the gas-phase dissociative electron attachment e⁻ + SiH3OO → O2 + SiH3⁻, parent molecule: silylperoxyl radical | ωB97M-V//ωB97X-D3(BJ) (remark: not checked against measurements) | minimum energy thermochemically required for the reaction at 0 K 0.69 eV
Co(C₂H₄)⁻ + C₂H₄ channel of dissociative attachment to Co(C₂H₄)₂ in the gas phase | r²SCAN-D4//ωB97X-D3(BJ) (remark: not checked against measurements; a ground state's spin is unsure) | minimum energy thermochemically required for the reaction at 0 K 1.57 eV
gas-phase dissociative electron attachment e⁻ + SiMe(OSiH3) → Si(OSiH3)⁻ + CH3 | B2GP-PLYP-D3(BJ)//ωB97X-D3(BJ) (remark: not checked against measurements) | minimum energy thermochemically required for the reaction at 0 K 2.39 eV
reaction In(OH)₃(g) + e⁻ → In(OH)₂⁺(g) + OH(g) + 2e⁻ | CCSD(T)//ωB97X-D3(BJ) (remark: not checked against measurements) | minimum energy thermochemically required for the reaction at 0 K 11.32 eV
the gas-phase dissociative ionization e⁻ + CF2Cl → CF2 + Cl⁺ + 2 e⁻ | CCSD(T)//ωB97X-D3(BJ) (remark: not checked against measurements) | minimum energy thermochemically required for the reaction at 0 K 14.88 eV
gas-phase dissociative ionization e⁻ + ZnH(iPr) → ZnH⁺ + iPr + 2 e⁻ | ωB97M-V//ωB97X-D3(BJ) (remark: not checked against measurements) | minimum energy thermochemically required for the reaction at 0 K 10.46 eV
the gas-phase dissociative electron attachment e⁻ + GeCl3(OSiMe3) → GeCl2(OSiMe3)⁻ + Cl | PBE0-D3(BJ)//ωB97X-D3(BJ) (remark: not checked against measurements) | minimum energy thermochemically required for the reaction at 0 K 0.36 eV
the gas-phase dissociative ionization e⁻ + ZrBr4 → ZrBr3 + Br⁺ + 2 e⁻ | r²SCAN-D4//ωB97X-D3(BJ) (remark: not checked against measurements) | minimum energy thermochemically required for the reaction at 0 K 16.09 eV
gas-phase dissociative electron attachment e⁻ + SiMe3(OPh) → SiMe3⁻ + OPh | r²SCAN-D4//ωB97X-D3(BJ) (remark: not checked against measurements) | minimum energy thermochemically required for the reaction at 0 K 3.35 eV
gas-phase dissociative ionization e⁻ + SiH2(NMe3) → SiH2 + NMe3⁺ + 2 e⁻ | CCSD(T)//ωB97X-D3(BJ) (remark: not checked against measurements) | minimum energy thermochemically required for the reaction at 0 K 9.24 eV
I⁻ + NbI₄⁺ ion-pair channel of gas-phase NbI₅ under electron impact | r²SCAN-D4//ωB97X-D3(BJ) (remark: not checked against measurements) | minimum energy thermochemically required for the reaction at 0 K 5.45 eV
gas-phase ion-pair formation e⁻ + WF6(PMe3) → WF6⁻ + PMe3⁺ + e⁻ | PBE0-D3(BJ)//ωB97X-D3(BJ) (remark: not checked against measurements) | minimum energy thermochemically required for the reaction at 0 K 5.29 eV
gas-phase dissociative electron attachment e⁻ + Fe(OH)(Me-amd) → Fe(OH)⁻ + Me-amd, Me-amd: N,N'-dimethylacetamidinato | B2GP-PLYP-D3(BJ)//ωB97X-D3(BJ) (remark: not checked against measurements) | minimum energy thermochemically required for the reaction at 0 K 3.11 eV
Rh⁺ + Br⁻ ion-pair channel in gas-phase electron–RhBr collisions | CCSD(T)//ωB97X-D3(BJ) (remark: not checked against measurements; an atom's spin-orbit lowering may be too small) | minimum energy thermochemically required for the reaction at 0 K 7.20 eV
process C₃F₆(g) + e⁻ → CF₂CFCF₂(g) + F⁺(g) + 2e⁻, parent molecule: hexafluoropropene | r²SCAN-D4//ωB97X-D3(BJ) | minimum energy thermochemically required for the reaction at 0 K 22.34 eV
gas-phase dissociative electron attachment e⁻ + SiH3(NHtBu) → SiH2(NHtBu)⁻ + H | ωB97M-V//ωB97X-D3(BJ) (remark: not checked against measurements) | minimum energy thermochemically required for the reaction at 0 K 2.68 eV
loss of F⁻ from RuF₂ on gas-phase electron attachment to leave neutral RuF | B2GP-PLYP-D3(BJ)//ωB97X-D3(BJ) (remark: not checked against measurements) | minimum energy thermochemically required for the reaction at 0 K 1.83 eV
gas-phase dissociative ionization e⁻ + SnMe3(dmae) → SnMe2(dmae) + CH3⁺ + 2 e⁻, dmae: 2-dimethylaminoethoxo | B2GP-PLYP-D3(BJ)//ωB97X-D3(BJ) (remark: not checked against measurements) | minimum energy thermochemically required for the reaction at 0 K 12.50 eV
gas-phase dissociative ionization e⁻ + c-C4H7F → C4H7 (SMILES [CH]1CCC1) + F⁺ + 2 e⁻, parent molecule: fluorocyclobutane | B2GP-PLYP-D3(BJ)//ωB97X-D3(BJ) (remark: this method's mean absolute error is over its lab check's limit) | minimum energy thermochemically required for the reaction at 0 K 22.26 eV
the gas-phase dissociative ionization e⁻ + SiHF2Br → SiF2Br + H⁺ + 2 e⁻ | B2GP-PLYP-D3(BJ)//ωB97X-D3(BJ) (remark: not checked against measurements) | minimum energy thermochemically required for the reaction at 0 K 17.55 eV
process POI(g) + e⁻ → PI(g) + O⁺(g) + 2e⁻ | CCSD(T)//ωB97X-D3(BJ) (remark: not checked against measurements) | minimum energy thermochemically required for the reaction at 0 K 19.73 eV
process ZrH₃Cl(g) + e⁻ → ZrH₃(g) + Cl⁺(g) + 2e⁻ | CCSD(T)//ωB97X-D3(BJ) (remark: not checked against measurements) | minimum energy thermochemically required for the reaction at 0 K 18.20 eV
process AsF₂Cl(g) + e⁻ → AsF₂(g) + Cl⁺(g) + 2e⁻ | r²SCAN-D4//ωB97X-D3(BJ) (remark: not checked against measurements) | minimum energy thermochemically required for the reaction at 0 K 16.55 eV
gas-phase dissociative ionization e⁻ + GeCl3(OPh) → GeCl3 + OPh⁺ + 2 e⁻ | B2GP-PLYP-D3(BJ)//ωB97X-D3(BJ) (remark: not checked against measurements) | minimum energy thermochemically required for the reaction at 0 K 11.50 eV
the gas-phase dissociative ionization e⁻ + AlCl2(NEtMe) → AlCl2 + NEtMe⁺ (rearranged) + 2 e⁻ | B2GP-PLYP-D3(BJ)//ωB97X-D3(BJ) (remark: not checked against measurements) | minimum energy thermochemically required for the reaction at 0 K 9.16 eV
I⁻ + LaI₂⁺ ion-pair channel of gas-phase LaI₃ under electron impact | r²SCAN-D4//ωB97X-D3(BJ) (remark: not checked against measurements) | minimum energy thermochemically required for the reaction at 0 K 6.78 eV
gas-phase dissociative ionization e⁻ + AlMe3(py) → AlMe3⁺ + pyridine + 2 e⁻, py: pyridine | B2GP-PLYP-D3(BJ)//ωB97X-D3(BJ) (remark: not checked against measurements) | minimum energy thermochemically required for the reaction at 0 K 9.97 eV
the gas-phase dissociative electron attachment e⁻ + CuClBr → CuCl⁻ + Br | PBE0-D3(BJ)//ωB97X-D3(BJ) (remark: not checked against measurements; the double hybrid and the other functionals disagree) | minimum energy thermochemically required for the reaction at 0 K 0.94 eV
gas-phase dissociative ionization e⁻ + TiCp(OMe) → Ti(OMe) + Cp⁺ + 2 e⁻ | B2GP-PLYP-D3(BJ)//ωB97X-D3(BJ) (remark: not checked against measurements; a ground state's spin is unsure) | minimum energy thermochemically required for the reaction at 0 K 12.92 eV
loss of H⁻ from AlH₂(OH₂) on gas-phase electron attachment to leave neutral AlH(OH₂) | ωB97M-V//ωB97X-D3(BJ) (remark: not checked against measurements; a structure keeps a stray imaginary mode) | minimum energy thermochemically required for the reaction at 0 K 1.38 eV
loss of O⁻ from TiO(OH) on gas-phase electron attachment to leave neutral Ti(OH) | CCSD(T)//ωB97X-D3(BJ) (remark: not checked against measurements; some of this molecule's thresholds have a large triples correction; a ground state's spin is unsure) | minimum energy thermochemically required for the reaction at 0 K 5.75 eV
the gas-phase ion-pair formation e⁻ + Ga(SH) → Ga⁺ + SH⁻ + e⁻ | B2GP-PLYP-D3(BJ)//ωB97X-D3(BJ) (remark: not checked against measurements) | minimum energy thermochemically required for the reaction at 0 K 7.33 eV